## amorphous Ga-Zn-O with Ga:Zn = 5:1, Ga atom (bonded to 5 O; 2.49 Å from the defect) at interstitial H (charge +1; as a hydroxyl; nearest metals Ga at 2.5 Å, Ga at 2.5 Å, Zn at 2.5 Å, Zn at 2.5 Å and Ga at 2.6 Å)
r2SCAN results
remark: such values missed their lab check; a learned potential made the glass; includes a lasting rearrangement of the glass; the sign means little, as η is near 1
⁷¹Ga quadrupole coupling C_Q (eQV_zz/h): -25.2 MHz
electric field gradient asymmetry parameter: 0.92

## a-InGaZnO (In:Ga:Zn = 2:2:1), Ga atom (bonded to 5 O at 1.86 to 2.19 Å), defect-free, quenched sample 2
LAK on r2SCAN geometries results
remark: such values missed their lab check; a learned potential made the glass; the sign means little, as η is near 1
⁷¹Ga quadrupole coupling C_Q (eQV_zz/h): 15.9 MHz

## amorphous Ga-Zn-O with Ga:Zn = 2:1, Ga atom (bonded to 4 O; 3.90 Å from the defect) at interstitial H (charge -1; as a hydroxyl; nearest metals Ga at 2.5 Å, Ga at 2.5 Å, Zn at 2.9 Å, Ga at 3.0 Å and Ga at 3.2 Å)
HSE06 on r2SCAN geometries results
remark: such values missed their lab check; a learned potential made the glass; metals trap two of the electrons, and in HSE06 such forms are almost never as stable as charge +1; includes a lasting rearrangement of the glass
⁷¹Ga quadrupole coupling C_Q (eQV_zz/h): 24.8 MHz

## a-InGaZnO (In:Ga:Zn = 2:3:1), Ga atom (bonded to 5 O; 3.55 Å from the defect) at an O vacancy holding one H (charge +1; as H on metal; the missing O was bonded to 1 In and 2 Ga; nearest metals Ga at 1.7 Å, In at 2.0 Å, Ga at 2.8 Å, Ga at 2.9 Å and Ga at 3.3 Å)
LAK on r2SCAN geometries results
remark: such values missed their lab check; a learned potential made the glass
⁷¹Ga quadrupole coupling C_Q (eQV_zz/h): -11.9 MHz

## amorphous phase of InGaZnO4 (270 K/ps quench), Ga atom (bonded to 4 O; to 5 O without the defect; 2.39 Å from the defect) at an O vacancy holding two H (charge +2; as one H on metal and a hydroxyl; the missing O was bonded to 2 In and 2 Ga; nearest metals Ga at 1.8 Å, In at 2.0 Å, Ga at 2.4 Å, In at 2.6 Å and In at 3.7 Å)
HSE06 on r2SCAN geometries results
remark: such values missed their lab check; a learned potential made the glass
⁷¹Ga quadrupole coupling C_Q (eQV_zz/h): -12.9 MHz

## a-InGaZnO (In:Ga:Zn = 4:2:3), Ga atom (bonded to 4 O; 3.58 Å from the defect) at interstitial H (charge +1; as a hydroxyl; nearest metals Zn at 2.5 Å, Zn at 2.7 Å, Zn at 2.8 Å, In at 2.9 Å and Ga at 3.6 Å)
HSE06 on r2SCAN geometries results
remark: such values missed their lab check; a learned potential made the glass
⁷¹Ga quadrupole coupling C_Q (eQV_zz/h): 16.8 MHz

## non-crystalline Ga2O3, Ga atom (bonded to 4 O; 2.59 Å from the defect) at an O vacancy (charge 0; the missing O was bonded to 3 Ga; nearest metals Ga at 1.1 Å, Ga at 1.7 Å, Ga at 2.6 Å, Ga at 3.1 Å and Ga at 3.5 Å)
HSE06 on r2SCAN geometries results
remark: such values missed their lab check; a learned potential made the glass
⁷¹Ga quadrupole coupling C_Q (eQV_zz/h): 31.6 MHz

## a-InGaZnO (In:Ga:Zn = 1:4:1), Ga atom (bonded to 5 O at 1.89 to 2.01 Å), defect-free, quenched sample 2
r2SCAN with semicore states results
remark: such values missed their lab check; a learned potential made the glass
⁷¹Ga quadrupole coupling C_Q (eQV_zz/h): -20.1 MHz

## amorphous In-Ga-O with In:Ga = 2:1, Ga atom (neighbours O at 1.81, 1.85, 1.85 and 1.99 Å; nearest metal In at 3.05 Å; 2.32 Å from the defect) at an O vacancy (charge +2; the missing O was bonded to 1 In and 2 Ga; nearest metals Ga at 2.3 Å, Ga at 2.4 Å, In at 2.4 Å, Ga at 3.1 Å and Ga at 3.1 Å)
r2SCAN results
remark: such values missed their lab check; a learned potential made the glass; the structure isn't a minimum in HSE06; includes a lasting rearrangement of the glass
⁷¹Ga quadrupole coupling C_Q (eQV_zz/h): 30.8 MHz
electric field gradient asymmetry parameter: 0.18

## a-InGaZnO (In:Ga:Zn = 2:1:1), Ga atom (with a share of the trapped electrons; neighbours O at 2.01, 2.04, 2.05 and 2.13 Å; nearest metal Zn at 2.69 Å; 1.56 Å from the defect) at an O vacancy (charge 0; the missing O was bonded to 2 Ga and 1 Zn; nearest metals Zn at 1.5 Å, Ga at 1.6 Å, Ga at 2.3 Å, Ga at 2.5 Å and Ga at 3.4 Å)
r2SCAN results
remark: such values missed their lab check; a learned potential made the glass
⁷¹Ga quadrupole coupling C_Q (eQV_zz/h): -11.9 MHz
electric field gradient asymmetry parameter: 0.52

## a-InGaZnO (In:Ga:Zn = 3:2:1), Ga atom (bonded to 5 O at 1.88 to 2.04 Å), defect-free, quenched sample 2
r2SCAN results
remark: such values missed their lab check; a learned potential made the glass
⁷¹Ga quadrupole coupling C_Q (eQV_zz/h): -7.3 MHz
electric field gradient asymmetry parameter: 0.62

## amorphous In-Ga-O with In:Ga = 1:1, Ga atom (with a share of the trapped electrons; neighbours O at 1.86, 1.90 and 1.99 Å; nearest metal In at 2.55 Å; 1.61 Å from the defect) at an O vacancy (charge 0; the missing O was bonded to 1 In and 2 Ga; nearest metals Ga at 1.6 Å, In at 2.2 Å, Ga at 3.1 Å, Ga at 3.7 Å and In at 3.8 Å)
LAK on r2SCAN geometries results
remark: such values missed their lab check; a learned potential made the glass
⁷¹Ga quadrupole coupling C_Q (eQV_zz/h): -25.1 MHz
electric field gradient asymmetry parameter: 0.53